[r2SCAN] InGaZnO₄ (amorphous, low density, 5.53 g/cm³), In atom (bonded to 4 O; 3.16 Å from the defect) at an O vacancy (charge +2; the missing O was bonded to 1 In, 1 Ga and 1 Zn; nearest metals Zn at 2.4 Å, In at 2.5 Å, Ga at 2.7 Å, Zn at 3.0 Å and In at 3.2 Å) (remark: not checked against measurements; a learned potential made the glass; without the cell's charged background, about 0.2 eV higher per unit of positive charge; with the core hole its sign may differ): initial-state In 1s binding-energy shift (relative to its element's mean in the defect-free film) = 0.23 eV, initial-state In 1s binding-energy shift (relative to the same atom without the defect) = -0.02 eV
[r2SCAN] amorphous indium gallium zinc oxide with an atomic ratio of In:Ga:Zn = 2:1:2, In atom (neighbours O at 2.10, 2.13, 2.13, 2.14 and 2.15 Å; nearest metal Zn at 2.97 Å), sample 3, generated by quenching, no defect introduced (remark: not checked against measurements; a learned potential made the glass): initial-state In 1s binding-energy shift (relative to its element's mean in the defect-free film) = -0.26 eV
[r2SCAN] amorphous In-Ga-Zn oxide (In:Ga:Zn = 4:1:1), In atom (bonded to 6 O; 3.20 Å from the defect) at interstitial H (charge -1; as a hydroxyl; nearest metals In at 2.5 Å, Zn at 2.6 Å, In at 2.7 Å, In at 2.7 Å and In at 3.0 Å) (remark: not checked against measurements; a learned potential made the glass; it may ionize in a larger cell; metals trap two of the electrons, and in HSE06 such forms are almost never as stable as charge +1; without the cell's charged background, about 0.2 eV higher per unit of positive charge; with the core hole its sign may differ): initial-state In 1s binding-energy shift (relative to its element's mean in the defect-free film) = -0.13 eV, initial-state In 1s binding-energy shift (relative to the same atom without the defect) = 0.07 eV
[r2SCAN] amorphous indium gallium zinc oxide with an atomic ratio of In:Ga:Zn = 3:1:1, In atom (bonded to 5 O; 3.78 Å from the defect) at an O vacancy holding two H (charge 0; as two H on metals; the missing O was bonded to 2 In and 2 Zn; nearest metals Zn at 1.9 Å, In at 2.2 Å, Zn at 2.5 Å, In at 2.5 Å and Zn at 3.0 Å) (remark: not checked against measurements; a learned potential made the glass; with the core hole its sign may differ): initial-state In 1s binding-energy shift (relative to its element's mean in the defect-free film) = 0.13 eV, initial-state In 1s binding-energy shift (relative to the same atom without the defect) = 0.06 eV
[r2SCAN] a-InZnO (In:Zn = 1:2), In atom (bonded to 5 O; to 6 O without the defect; 2.37 Å from the defect) at an O vacancy (charge 0; the missing O was bonded to 2 In and 2 Zn; nearest metals In at 2.0 Å, Zn at 2.0 Å, Zn at 2.1 Å, In at 2.4 Å and Zn at 3.4 Å) (remark: not checked against measurements; a learned potential made the glass; it may ionize in a larger cell; with the core hole its sign may differ): initial-state In 1s binding-energy shift (relative to its element's mean in the defect-free film) = 0.19 eV, initial-state In 1s binding-energy shift (relative to the same atom without the defect) = 0.38 eV
[r2SCAN] amorphous In-Ga oxide (In:Ga = 3:1), In atom (bonded to 6 O; 3.61 Å from the defect) at an O vacancy (charge 0; the missing O was bonded to 2 In and 1 Ga; nearest metals Ga at 1.6 Å, In at 2.2 Å, In at 2.6 Å, Ga at 3.0 Å and In at 3.6 Å) (remark: not checked against measurements; a learned potential made the glass; with the core hole its sign may differ): initial-state In 1s binding-energy shift (relative to its element's mean in the defect-free film) = -0.27 eV, initial-state In 1s binding-energy shift (relative to the same atom without the defect) = 0.00 eV
[r2SCAN] a-InZnO (In:Zn = 1:1), In atom (bonded to 6 O; 3.07 Å from the defect) at interstitial H (charge +1; as a hydroxyl; nearest metals Zn at 2.4 Å, Zn at 2.6 Å, In at 2.6 Å, In at 2.8 Å and In at 3.0 Å) (remark: not checked against measurements; a learned potential made the glass; without the cell's charged background, about 0.2 eV higher per unit of positive charge; with the core hole its sign may differ): initial-state In 1s binding-energy shift (relative to its element's mean in the defect-free film) = -0.66 eV, initial-state In 1s binding-energy shift (relative to the same atom without the defect) = 0.18 eV
[r2SCAN] amorphous In₂O₃ (a-In₂O₃), In atom (bonded to 6 O; to 5 O without the defect; 2.52 Å from the defect) at interstitial H (charge +1; as a hydroxyl; nearest metals In at 2.5 Å, In at 2.6 Å, In at 2.7 Å, In at 2.8 Å and In at 3.0 Å) (remark: not checked against measurements; a learned potential made the glass; without the cell's charged background, about 0.2 eV higher per unit of positive charge; with the core hole its sign may differ): initial-state In 1s binding-energy shift (relative to its element's mean in the defect-free film) = -0.08 eV, initial-state In 1s binding-energy shift (relative to the same atom without the defect) = 0.25 eV
[r2SCAN] a-InGaO (In:Ga = 1:1), In atom (bonded to 5 O; 3.90 Å from the defect) at an O vacancy holding one H (charge +1; as H on metal; the missing O was bonded to 1 In and 3 Ga; nearest metals Ga at 1.8 Å, In at 2.0 Å, Ga at 2.5 Å, Ga at 2.7 Å and Ga at 3.0 Å) (remark: not checked against measurements; a learned potential made the glass; without the cell's charged background, about 0.2 eV higher per unit of positive charge; with the core hole its sign may differ): initial-state In 1s binding-energy shift (relative to its element's mean in the defect-free film) = 0.34 eV, initial-state In 1s binding-energy shift (relative to the same atom without the defect) = 0.10 eV
[r2SCAN] amorphous In-Ga-Zn oxide (In:Ga:Zn = 10:1:1), In atom (bonded to 5 O; to 6 O without the defect; 2.33 Å from the defect) at an O vacancy holding one H (charge +1; as H on metal; the missing O was bonded to 4 In; nearest metals In at 2.1 Å, In at 2.2 Å, In at 2.3 Å, In at 2.6 Å and In at 3.5 Å) (remark: not checked against measurements; a learned potential made the glass; without the cell's charged background, about 0.2 eV higher per unit of positive charge; with the core hole its sign may differ): initial-state In 1s binding-energy shift (relative to its element's mean in the defect-free film) = 0.19 eV, initial-state In 1s binding-energy shift (relative to the same atom without the defect) = 0.55 eV
[r2SCAN] amorphous indium gallium zinc oxide with an atomic ratio of In:Ga:Zn = 2:1:1, In atom (bonded to 5 O; 3.81 Å from the defect) at an O vacancy holding one H (charge +1; as H on metal; the missing O was bonded to 1 Ga and 2 Zn; nearest metals Ga at 1.9 Å, Zn at 2.0 Å, Zn at 2.8 Å, Zn at 3.0 Å and Zn at 3.3 Å) (remark: not checked against measurements; a learned potential made the glass; without the cell's charged background, about 0.2 eV higher per unit of positive charge; with the core hole its sign may differ): initial-state In 1s binding-energy shift (relative to its element's mean in the defect-free film) = 0.02 eV, initial-state In 1s binding-energy shift (relative to the same atom without the defect) = 0.07 eV
[r2SCAN] amorphous In-Ga-Zn oxide (In:Ga:Zn = 4:2:3), In atom (bonded to 6 O; 3.67 Å from the defect) at an O vacancy (charge +2; the missing O was bonded to 4 In; nearest metals In at 2.3 Å, In at 2.3 Å, In at 2.6 Å, In at 2.6 Å and In at 3.3 Å) (remark: not checked against measurements; a learned potential made the glass; without the cell's charged background, about 0.2 eV higher per unit of positive charge; with the core hole its sign may differ): initial-state In 1s binding-energy shift (relative to its element's mean in the defect-free film) = 0.31 eV, initial-state In 1s binding-energy shift (relative to the same atom without the defect) = 0.23 eV
[r2SCAN] a-InZnO (In:Zn = 1:3), In atom (bonded to 5 O; to 6 O without the defect; 2.42 Å from the defect) at an O vacancy holding one H (charge +1; as H on metal; the missing O was bonded to 1 In and 3 Zn; nearest metals Zn at 2.0 Å, Zn at 2.0 Å, In at 2.4 Å, Zn at 2.4 Å and Zn at 3.2 Å) (remark: not checked against measurements; a learned potential made the glass; without the cell's charged background, about 0.2 eV higher per unit of positive charge; with the core hole its sign may differ): initial-state In 1s binding-energy shift (relative to its element's mean in the defect-free film) = 0.62 eV, initial-state In 1s binding-energy shift (relative to the same atom without the defect) = 0.29 eV
[r2SCAN] amorphous indium gallium zinc oxide with an atomic ratio of In:Ga:Zn = 3:1:2, In atom (bonded to 5 O; 3.76 Å from the defect) at an O vacancy holding one H (charge +1; as H on metal; the missing O was bonded to 2 In and 1 Ga; nearest metals In at 2.0 Å, In at 2.4 Å, Ga at 2.4 Å, Ga at 3.2 Å and Zn at 3.5 Å) (remark: not checked against measurements; a learned potential made the glass; without the cell's charged background, about 0.2 eV higher per unit of positive charge; with the core hole its sign may differ): initial-state In 1s binding-energy shift (relative to its element's mean in the defect-free film) = 0.25 eV, initial-state In 1s binding-energy shift (relative to the same atom without the defect) = 0.07 eV
[r2SCAN] amorphous In-Ga-Zn oxide (In:Ga:Zn = 5:1:3), In atom (bonded to 5 O; 3.15 Å from the defect) at interstitial H (charge -1; as H on metal; nearest metals Zn at 1.7 Å, In at 1.7 Å, Zn at 2.5 Å, In at 3.1 Å and In at 3.3 Å) (remark: not checked against measurements; a learned potential made the glass; usually not the lowest form at this charge; without the cell's charged background, about 0.2 eV higher per unit of positive charge; with the core hole its sign may differ): initial-state In 1s binding-energy shift (relative to its element's mean in the defect-free film) = -0.24 eV, initial-state In 1s binding-energy shift (relative to the same atom without the defect) = 0.03 eV
[r2SCAN] amorphous In-Ga-Zn oxide (In:Ga:Zn = 1:4:1), In atom (bonded to 4 O; to 5 O without the defect; 3.93 Å from the defect) at an O vacancy holding one H (charge -1; as H on metal; the missing O was bonded to 1 In and 2 Ga; nearest metals Ga at 1.7 Å, In at 1.8 Å, Ga at 2.3 Å, Ga at 3.2 Å and Ga at 3.3 Å) (remark: not checked against measurements; a learned potential made the glass; metals trap two of the electrons, and in HSE06 such forms are almost never as stable as charge +1; without the cell's charged background, about 0.2 eV higher per unit of positive charge; with the core hole its sign may differ): initial-state In 1s binding-energy shift (relative to its element's mean in the defect-free film) = 0.18 eV, initial-state In 1s binding-energy shift (relative to the same atom without the defect) = 0.06 eV
[r2SCAN] amorphous indium gallium zinc oxide with an atomic ratio of In:Ga:Zn = 2:2:1, In atom (bonded to 5 O; 2.35 Å from the defect) at interstitial H (charge +1; as a hydroxyl; nearest metals In at 2.3 Å, In at 2.6 Å, In at 2.7 Å, In at 2.7 Å and Ga at 3.0 Å) (remark: not checked against measurements; a learned potential made the glass; includes a lasting rearrangement of the glass; without the cell's charged background, about 0.2 eV higher per unit of positive charge; with the core hole its sign may differ): initial-state In 1s binding-energy shift (relative to its element's mean in the defect-free film) = 0.28 eV, initial-state In 1s binding-energy shift (relative to the same atom without the defect) = 0.01 eV
[r2SCAN] a-InZnO (In:Zn = 5:1), In atom (bonded to 6 O; 2.67 Å from the defect) at interstitial H (charge +1; as a hydroxyl; nearest metals In at 2.6 Å, In at 2.7 Å, In at 2.9 Å, In at 3.0 Å and In at 3.2 Å) (remark: not checked against measurements; a learned potential made the glass; without the cell's charged background, about 0.2 eV higher per unit of positive charge; with the core hole its sign may differ): initial-state In 1s binding-energy shift (relative to its element's mean in the defect-free film) = 0.23 eV, initial-state In 1s binding-energy shift (relative to the same atom without the defect) = 0.24 eV
[r2SCAN] amorphous In-Zn oxide (In:Zn = 1:5), In atom (bonded to 5 O; 3.80 Å from the defect) at an O vacancy holding one H (charge +1; as H on metal; the missing O was bonded to 3 In; nearest metals In at 2.1 Å, In at 2.2 Å, In at 2.9 Å, In at 3.5 Å and Zn at 3.6 Å) (remark: not checked against measurements; a learned potential made the glass; without the cell's charged background, about 0.2 eV higher per unit of positive charge; with the core hole its sign may differ): initial-state In 1s binding-energy shift (relative to its element's mean in the defect-free film) = -0.24 eV, initial-state In 1s binding-energy shift (relative to the same atom without the defect) = -0.03 eV
[r2SCAN] a-InGaO (In:Ga = 2:1), In atom (bonded to 6 O; to 5 O without the defect; 2.73 Å from the defect) at interstitial H (charge +1; as a hydroxyl; nearest metals Ga at 2.4 Å, In at 2.7 Å, Ga at 2.8 Å, Ga at 3.0 Å and In at 3.2 Å) (remark: not checked against measurements; a learned potential made the glass; without the cell's charged background, about 0.2 eV higher per unit of positive charge; with the core hole its sign may differ): initial-state In 1s binding-energy shift (relative to its element's mean in the defect-free film) = 0.42 eV, initial-state In 1s binding-energy shift (relative to the same atom without the defect) = 0.12 eV
[r2SCAN] amorphous indium gallium zinc oxide with an atomic ratio of In:Ga:Zn = 5:1:6, In atom (neighbours O at 2.09, 2.18, 2.24, 2.26 and 2.33 Å; H at 1.87 Å; nearest metal In at 3.06 Å; 1.87 Å from the defect) at an O vacancy holding two H (charge 0; as two H on metals; the missing O was bonded to 3 In; nearest metals In at 2.0 Å, In at 2.4 Å, In at 2.5 Å, In at 2.6 Å and In at 3.1 Å) (remark: not checked against measurements; a learned potential made the glass; includes a lasting rearrangement of the glass; with the core hole its sign may differ): initial-state In 1s binding-energy shift (relative to its element's mean in the defect-free film) = 0.25 eV, initial-state In 1s binding-energy shift (relative to the same atom without the defect) = 0.30 eV
[r2SCAN] amorphous indium gallium zinc oxide with an atomic ratio of In:Ga:Zn = 2:1:3, In atom (bonded to 5 O; to 6 O without the defect; 2.52 Å from the defect) at interstitial H (charge -1; as H on metal; nearest metals In at 1.8 Å, In at 2.5 Å, In at 2.9 Å, In at 3.2 Å and Zn at 3.3 Å) (remark: not checked against measurements; a learned potential made the glass; usually not the lowest form at this charge; without the cell's charged background, about 0.2 eV higher per unit of positive charge; with the core hole its sign may differ): initial-state In 1s binding-energy shift (relative to its element's mean in the defect-free film) = 0.38 eV, initial-state In 1s binding-energy shift (relative to the same atom without the defect) = 0.03 eV